Compound	Case	Method	Remark	Quadrupole coupling C_Q of ¹⁷O [MHz]
a-InGaZnO4 obtained at a quenching rate of 3 K ps⁻¹	O atom (bonded to 1 In, 1 Ga and 1 Zn; to 1 In, 1 Ga and 2 Zn without the defect; 2.62 Å from the defect) at interstitial H (charge -1; as H on metal; nearest metals Zn at 1.6 Å, Zn at 1.7 Å, Ga at 2.7 Å, In at 2.9 Å and In at 3.3 Å)	LAK on r2SCAN geometries	such values missed their lab check; a learned potential made the glass; usually not the lowest form at this charge	5.03